Simulation summary

| Compound | System | Theory | Remark | Result |
|---|---|---|---|---|
| a-In–Ga–Zn–O with cation ratio In:Ga:Zn = 2:2:1 | O atom (bonded to 1 In and 2 Ga at 1.83 to 2.29 Å), pristine, quenched model 8 | LAK on r2SCAN geometries | such values missed their lab check; a learned potential made the glass | oxygen-17 quadrupolar coupling C_Q 5.02 MHz |
| a-In–Ga–Zn–O with cation ratio In:Ga:Zn = 3:1:1 | O atom (bonded to 3 In and 1 Zn; 3.77 Å from the defect) at an O vacancy (charge +2; the missing O was bonded to 3 In; nearest metals In at 2.2 Å, In at 2.2 Å, In at 2.7 Å, In at 3.4 Å and In at 3.6 Å) | HSE06 on r2SCAN geometries | such values missed their lab check; a learned potential made the glass; includes a lasting rearrangement of the glass | oxygen-17 quadrupolar coupling C_Q -0.83 MHz |
| amorphous InGaZnO4 of low density (5.53 g/cm³) | O atom (bonded to 1 In and 2 Ga at 1.83 to 2.16 Å), defect-free, quenched sample 4 | HSE06 on r2SCAN geometries | such values missed their lab check; a learned potential made the glass | oxygen-17 quadrupolar coupling C_Q 4.05 MHz |
| amorphous In-Ga-Zn oxide (In:Ga:Zn = 2:1:1) | O atom (bonded to 1 In, 1 Ga and 1 Zn; 1.76 Å from the defect) at interstitial H (charge -1; as a hydroxyl; nearest metals In at 2.5 Å, In at 2.7 Å, Zn at 2.8 Å, Zn at 2.8 Å and In at 2.9 Å) | HSE06 on r2SCAN geometries | such values missed their lab check; a learned potential made the glass; the structure isn't a minimum in HSE06; metals trap two of the electrons, and in HSE06 such forms are almost never as stable as charge +1; includes a lasting rearrangement of the glass; the sign means little, as η is near 1 | oxygen-17 quadrupolar coupling C_Q 4.61 MHz |
| amorphous In-Ga-Zn oxide (In:Ga:Zn = 1:2:1) | O atom (bonded to 4 Ga at 1.93 to 2.33 Å), defect-free, quenched sample 1 | HSE06 on r2SCAN geometries | such values missed their lab check; a learned potential made the glass | oxygen-17 quadrupolar coupling C_Q 3.22 MHz |
| a-In–Ga–Zn–O with cation ratio In:Ga:Zn = 1:3:2 | O atom (bonded to 1 In, 1 Ga and 1 Zn; 2.51 Å from the defect) at an O vacancy holding two H (charge 0; as two H on metals; the missing O was bonded to 2 In and 1 Ga; nearest metals In at 1.8 Å, Ga at 1.8 Å, In at 2.3 Å, Ga at 3.1 Å and Ga at 3.2 Å) | LAK on r2SCAN geometries | such values missed their lab check; a learned potential made the glass | oxygen-17 quadrupolar coupling C_Q 4.34 MHz |
| a-In–Ga–Zn–O with cation ratio In:Ga:Zn = 1:1:2 | O atom (neighbours Ga at 1.92 Å (which has 5 O), Zn at 2.04 Å (4 O), Zn at 2.14 Å (4 O), In at 2.19 Å (6 O); 2.29 Å from the defect) at an O vacancy holding one H (charge +1; as H on metal; the missing O was bonded to 1 In, 1 Ga and 2 Zn; nearest metals Zn at 1.6 Å, In at 2.0 Å, Ga at 2.5 Å, Zn at 3.1 Å and Zn at 3.3 Å) | HSE06 on r2SCAN geometries | such values missed their lab check; a learned potential made the glass; includes a lasting rearrangement of the glass | oxygen-17 quadrupolar coupling C_Q -1.94 MHz; electric field gradient asymmetry parameter 0.27 |
| a-InZnO (In:Zn = 1:5) | O atom (bonded to 1 In and 3 Zn at 2.01 to 2.10 Å), pristine, quenched model 2 | r2SCAN with semicore states | such values missed their lab check; a learned potential made the glass | oxygen-17 quadrupolar coupling C_Q 3.15 MHz |
| a-In–Ga–Zn–O with cation ratio In:Ga:Zn = 2:3:1 | O atom (bonded to 2 In and 1 Ga; 3.12 Å from the defect) at an O vacancy holding one H (charge -1; as H on metal; the missing O was bonded to 1 In and 2 Ga; nearest metals Ga at 1.8 Å, Ga at 1.8 Å, In at 2.1 Å, Ga at 3.6 Å and Ga at 3.6 Å) | HSE06 on r2SCAN geometries | such values missed their lab check; a learned potential made the glass; it may ionize in a larger cell; metals trap two of the electrons, and in HSE06 such forms are almost never as stable as charge +1 | oxygen-17 quadrupolar coupling C_Q 5.85 MHz |
| a-In–Ga–Zn–O with cation ratio In:Ga:Zn = 1:3:6 | O atom (bonded to 1 Ga and 3 Zn at 1.86 to 2.47 Å), pristine, quenched model 4 | r2SCAN with semicore states | such values missed their lab check; a learned potential made the glass | oxygen-17 quadrupolar coupling C_Q 2.88 MHz |
| amorphous Ga-Zn oxide (Ga:Zn = 5:1) | O atom (bonded to 3 Ga; 2.87 Å from the defect) at an O vacancy (charge +2; the missing O was bonded to 3 Ga and 1 Zn; nearest metals Ga at 1.9 Å, Zn at 2.4 Å, Ga at 2.4 Å, Ga at 2.5 Å and Ga at 3.2 Å) | r²SCAN | such values missed their lab check; a learned potential made the glass | oxygen-17 quadrupolar coupling C_Q 4.56 MHz; electric field gradient asymmetry parameter 0.60 |
| a-In–Ga–Zn–O with cation ratio In:Ga:Zn = 4:2:3 | O atom (bonded to 2 In and 2 Zn at 2.06 to 2.20 Å), pristine, quenched model 3 | r2SCAN with semicore states | such values missed their lab check; a learned potential made the glass | oxygen-17 quadrupolar coupling C_Q 2.24 MHz |
| a-InGaO (In:Ga = 3:1) | O atom (bonded to 2 In and 1 Ga; 3.44 Å from the defect) at an O vacancy (charge 0; the missing O was bonded to 2 In and 1 Ga; nearest metals Ga at 1.6 Å, In at 2.2 Å, In at 2.6 Å, Ga at 3.0 Å and In at 3.6 Å) | r²SCAN | such values missed their lab check; a learned potential made the glass | oxygen-17 quadrupolar coupling C_Q 5.36 MHz; electric field gradient asymmetry parameter 0.40 |
| a-InZnO (In:Zn = 1:3) | O atom (bonded to 1 In and 3 Zn; 3.89 Å from the defect) at interstitial H (charge +1; as a hydroxyl; nearest metals Zn at 2.5 Å, In at 2.6 Å, Zn at 2.6 Å, Zn at 2.6 Å and Zn at 2.6 Å) | r²SCAN | such values missed their lab check; a learned potential made the glass | oxygen-17 quadrupolar coupling C_Q 3.15 MHz; electric field gradient asymmetry parameter 0.37 |
| amorphous-phase In2O3 | O atom (bonded to 3 In; 3.21 Å from the defect) at an O vacancy holding one H (charge -1; as H on metal; the missing O was bonded to 3 In; nearest metals In at 1.4 Å, In at 1.9 Å, In at 2.3 Å, In at 3.1 Å and In at 3.8 Å) | LAK on r2SCAN geometries | such values missed their lab check; a learned potential made the glass; metals trap two of the electrons, and in HSE06 such forms are almost never as stable as charge +1 | oxygen-17 quadrupolar coupling C_Q 4.23 MHz |
| a-InGaO (In:Ga = 1:1) | O atom (bonded to 3 In at 2.06 to 2.12 Å), pristine, quenched model 1 | r2SCAN with semicore states | such values missed their lab check; a learned potential made the glass | oxygen-17 quadrupolar coupling C_Q 4.55 MHz |